Simulation summary

When NaLiMn2O4 (space group P2) is calculated with GGA-PBEsol, the computed energy band gap is 1.06 eV.
We ran PBE0@PBE on Sn2SSe (space group Amm2) (-1% biaxial strain in the (001) plane) (remark: doubtful) and found that its computed energy band gap is 0.99 eV.
We ran GGA-PBE on Co3NiGe4 (space group #146) (biaxial ε_∥ = +1.6%, (0001) plane) and found that its computed energy band gap is 0.00 eV.
We ran r²SCAN on CdZn4SeTe4 (space group #166) and found that its computed energy band gap is 0.00 eV.
We ran GGA-PBEsol on AuCuSn2 (space group #44) (biaxial ε_∥ = -1%, (010) plane) and found that its computed energy band gap is 0.00 eV.
When Zr2TaC3 (space group #139) is calculated with WC, the computed energy band gap is 0.00 eV.
When CsCrCl3 (space group #194) is calculated with GGA-PBEsol, the computed energy band gap is 0.00 eV.
When PdAuIn4Sb4 (space group #21) is calculated with GGA-PBEsol, the computed energy band gap is 0.00 eV.
We ran PBE+U on AgWO3 (space group #221) and found that its computed energy band gap is 0.00 eV.
We ran GFN1-xTB (tight binding) on a two-dimensional crystal of BN (biaxially strained in plane by +2.4%) and found that its computed energy band gap is 4.02 eV.
We ran HSE06@PBE on Na3BaLuSe4 (space group #215) (+0.5% axial strain in the [001] direction) and found that its computed energy band gap is 3.24 eV.
We ran revPBE+D3(BJ) on a sheet of In3GaSe3S (-2.4% biaxial strain in its plane) and found that its computed energy band gap is 2.00 eV.
We ran r²SCAN on Cd4SnS3Te2 (space group #107) (same cell size and shape as Pb4SnS3Te2) and found that its computed energy band gap is 0.00 eV.
We ran HSE06@PBE on Ga2O3 (space group #60) (biaxial ε_∥ = +1.2%, (001) plane) and found that its computed energy band gap is 3.85 eV. As measured, unstrained Ga2O3 (C2/m) has a band gap of 4.9 eV (bulk).
We ran GW (G0W0 from PBE) on α-LiGaO2 (+2.4% axial strain in the [11-20] direction) and found that its computed energy band gap is 5.89 eV. In experiments on unstrained LiGaO2 (Pna21), the band gap is 5.2 eV.
When BSb (space group P63/mmc) is calculated with HSE, the computed energy band gap is 0.00 eV.